amorphous HfO2 film surface with an areal OH density of 6.7/nm², inhibitor layer of (3-aminopropyl)triethoxysilane (bound by APTES + H* → SiC7H18NO2* + C2H6O), 1.19 nm² cell, 0.8 molecules per nm²
functional: r2SCAN+rVV10
remark: one patch of a glass that a learned potential made
highest occupied level of the slab (relative to vacuum): -5.32 eV
lowest unoccupied level of the slab (relative to vacuum): -0.94 eV